orthorhombic AgAu₃ (space group Fmmm)
functional: mBEEF
average DOS within approximately ±0.4 eV of the Fermi level: 0.274 states/eV per atom

orthorhombic ordered Sr₀.₅Ca₀.₅Ge (space group Amm2)
functional: r2SCAN
average DOS within approximately ±0.4 eV of the Fermi level: 0.354 states/eV per atom
maximum zone-centre phonon frequency ω_max of the modelled cell: 202.6 cm-1
mixing energy relative to SrGe and CaGe in the Cmcm structure: 13.24 meV/atom

monoclinic Au₂Ti (space group P2/m)
functional: rev-vdW-DF2
average DOS within approximately ±0.4 eV of the Fermi level: 0.981 states/eV per atom
spin polarization near EF: 19.25 %
largest on-site spin moment: 0.947 Bohr magnetons

YPb2 (space group P21/m)
functional: rev-vdW-DF2
remark: doubtful
average DOS within approximately ±0.4 eV of the Fermi level: 0.590 states/eV per atom

orthorhombic ordered Ba₂Sb₀.₇₅P₀.₂₅ (space group Amm2)
functional: r2SCAN
remark: doubtful
average DOS within approximately ±0.4 eV of the Fermi level: 0.497 states/eV per atom

monoclinic ScYSe₂ (space group Cm)
functional: HSE06
average DOS within approximately ±0.4 eV of the Fermi level: 0.271 states/eV per atom

triclinic ordered Sr₀.₅Ca₀.₅Sb₂ (space group P1̄), +1% biaxial strain in the (001) plane, other dimensions held
functional: r2SCAN+rVV10
average DOS within approximately ±0.4 eV of the Fermi level: 0.255 states/eV per atom
strain-induced change in total energy: 1.916 meV/atom
mean biaxial stress (tension positive): 0.976 GPa

Nb4VCrC2N4 (space group Cm)
functional: optB86b-vdW
average DOS within approximately ±0.4 eV of the Fermi level: 0.412 states/eV per atom

tetragonal Al₃Ga₄Ba₄Si (space group I4̄2m)
functional: PBEsol+D3(BJ)
remark: doubtful
average DOS within approximately ±0.4 eV of the Fermi level: 0.487 states/eV per atom

tetragonal Ti₂Ba₃S₇ (space group I4/mmm), on the lattice of Ba3Hf2S7
functional: vdW-DF-cx
average DOS within approximately ±0.4 eV of the Fermi level: 0.269 states/eV per atom

orthorhombic Mo₃Nb (space group Immm)
functional: r2SCAN+SOC
average DOS within approximately ±0.4 eV of the Fermi level: 0.515 states/eV per atom

Ta2NbSi2 (space group P4/mbm)
functional: rMS-RPBEl
average DOS within approximately ±0.4 eV of the Fermi level: 0.540 states/eV per atom
mixing energy relative to Nb₃Si₂ and Ta₃Si₂ in the P4/mbm structure: 16.52 meV/atom